Calculated properties

Formula & Symmetry & Theory & Remark & Result \\
\hline
Cs3Ce3ThTe8 & R-3m & HSE06 & - & calculated least direct gap 2.13 eV \\
rhombohedral Ge3 Ir2 Te3 & R-3 & HSE06 & - & calculated least direct gap 1.25 eV; calculated band gap with spin-orbit coupling 1.23 eV; calculated least direct gap with spin-orbit coupling 1.23 eV \\
monoclinic B2 Ba1 O6 Sc1 & C2/c & r2SCAN & - & calculated least direct gap 0.30 eV \\
orthorhombic N4 Np1 Tb2 & Pbam & HSE06 & 4f levels left out & calculated least direct gap 2.63 eV \\
cubic La1 O6 Pu1 Rb2 & Fm-3m & HSE06 & - & calculated least direct gap 3.27 eV \\
monoclinic Mo1 O6 Sr2 V1 & P2/m & r2SCAN+U & - & calculated least direct gap 0.70 eV \\
ZnSiTeO6 & P-31c & HSE06 & - & calculated least direct gap 4.75 eV; calculated band gap with spin-orbit coupling 4.57 eV; calculated least direct gap with spin-orbit coupling 4.75 eV \\
tetragonal Al1 O4 Sb1 & I4_1md & HSE06 & - & calculated least direct gap 3.46 eV; calculated band gap with spin-orbit coupling 3.46 eV; calculated least direct gap with spin-orbit coupling 3.46 eV \\
tetragonal Ag1 Ca1 F6 In1 & P4_2nm & HSE06 & - & calculated least direct gap 4.21 eV; calculated band gap with spin-orbit coupling 3.95 eV \\
monoclinic In3 Nd2 Pm1 Te6 & C2/m & HSE06 & 4f levels left out & calculated least direct gap 1.13 eV \\
orthorhombic O8 Rb1 Sb1 V2 & Pnma & r2SCAN & - & calculated least direct gap 3.50 eV; calculated band gap with spin-orbit coupling 3.42 eV \\
monoclinic Br3 Cs3 F1 & C2/m & HSE06 & - & calculated least direct gap 2.39 eV; calculated band gap with spin-orbit coupling 2.29 eV \\
triclinic C7H9ClN4O2 & P-1 & r2SCAN+rVV10 & - & calculated least direct gap 2.29 eV \\
monoclinic Bi4 O9 Zn1 & P2/c & HSE06 & - & calculated least direct gap 2.38 eV; calculated band gap with spin-orbit coupling 2.36 eV; calculated least direct gap with spin-orbit coupling 2.36 eV \\
MgHfN2 & I41/amd & GW (G0W0@r2SCAN) & - & calculated least direct gap 1.93 eV; quasiparticle weight at valence top 0.78; quasiparticle weight at conduction bottom 0.82; calculated band gap with spin-orbit coupling 1.86 eV; calculated least direct gap with spin-orbit coupling 1.86 eV \\
LiFeI4 & P-42c & HSE06 & - & calculated least direct gap 2.27 eV; calculated band gap with spin-orbit coupling 2.05 eV \\